First-principles data

Q: What does DFT (r2SCAN) give for TaTi3V6W2 (R3m)?
A: The formation energy is 0.0 eV per atom.

Q: What does hybrid DFT (HSE06) give for a neutral Ti self-interstitial in orthorhombic Zr2TiGeO8 (C222) (vs. pure elements, 48 atoms/cell) (remark: doubtful: it includes the strain energy of another functional's geometry)?
A: The formation energy is 0.6 eV.

Q: What does hybrid DFT (HSE06) give for neutral O at an interstitial site in orthorhombic potassium zirconium fluoride (KZrF5) (Immm) (supercell size: 28 atoms)?
A: The largest shift of a host atom is 0.989 Å.

Task: estimate the DFT (r2SCAN) result for the (101) surface of Fe8N (I4/mmm) (8.3 Å film).
Answer: density of states within about 0.2 eV of the Fermi level 0.577 states/eV per atom, spin polarisation near the Fermi level -50.12 % and largest spin moment on one atom 3.091 μB

Q: What does DFT (r2SCAN) give for Fe replacing Ni (site 2 of 4) in hexagonal Pd-Ni compound Pd3Ni7 (P-6m2) (Fe doping level: 4.76%)?
A: The lattice constant a is 2.597 Å, the lattice constant c is 20.79 Å, the mean distance from the doped site to its 12 nearest neighbours is 2.535 Å and the change in volume per atom is 0.021 %.

Q: What does hybrid DFT (HSE06) give for triclinic In2Al10P4Bi3As5 (P1)?
A: The calculated band gap is 1.5 eV.

Q: What does mTASK give for a neutral In vacancy in trigonal scandium indium aluminum nitride (Sc3In2AlN6) (P-3m1) (supercell size: 36 atoms) (remark: doubtful: the moment doesn't fit the electron count, so bands are partly filled on this k-mesh)?
A: The calculated widest gap near the Fermi level is 2.473 eV and the calculated gap between filled and empty levels is 0.000 eV.

Task: estimate the TASK result for orthorhombic NiSO4 (Cmcm) (remark: not the ground state).
Answer: calculated widest gap near the Fermi level 2.143 eV and calculated gap between filled and empty levels 2.143 eV